DFT results

In3AsSb2 [P-3m1], -0.8% uniaxial strain along [0001] | BLYP | density of electronic states g(E) within roughly 0.4 eV on either side of the Fermi level: 0.550 states/eV per atom
ordered GeS1.5Te0.5, 2D sheet, +0.8% biaxial strain in its plane | SCAN+rVV10 | density of electronic states g(E) within roughly 0.2 eV on either side of the Fermi level: 0.212 states/eV per atom
CrSiO3 [Pmma], on the lattice of ZnSiO3 | r²SCAN | largest atomic spin magnetic moment: 3.692 μ_B
RhCo3N [Pm-3m] | PBEsol | elastic stiffness constant C44: 96.49 GPa | largest atomic spin magnetic moment: 1.562 μ_B | ν (Hill average): 0.304 | isotropic aggregate VP: 6.431 km s⁻¹ | speed of sound (shear waves, polycrystal): 3.415 km s⁻¹ | θD^el: 521.0 K
Ni3AuIn2 [P6/mmm], -2.4% biaxial strain in the (0001) plane | TPSS | mean atomic volume: 16.1 Å3/atom
tin monosulfide [Pm-3m] | WC | heat of formation: -0.24 eV/atom; vs measured: SnS (Pnma): formation enthalpy -100 kJ/mol (298 K)
Pb3CdTe4 [R-3m] | PET-OMAD-S (machine-learned potential) (remark: without LO-TO splitting) | top zone-centre optical mode: 118 1/cm
LaAg2Ga2 [I4/mmm], on the lattice of LaAg2Si2 | SCAN+rVV10 | theoretical Eg: 0.00 eV
ScZrTaO6 [P-31c] | r²SCAN | average electron effective mass: 1.36 m0
Ca2AlTaO6 [Fm-3m] | SevenNet-0+D3(BJ) (machine-learned potential) | heat of formation: -3.16 eV/atom
CoPt2Ni8 [C2/m], +1% biaxial strain in the (010) plane | r²SCAN | density of electronic states g(E) within roughly 0.4 eV on either side of the Fermi level: 1.074 states/eV per atom | degree of spin polarisation around EF: -70.69 % | largest atomic spin magnetic moment: 2.043 μ_B
RaAs2O6 [P-31m], +2.4% uniaxial strain along [1-100] | SOGGA | mean atomic volume: 14.1 Å3/atom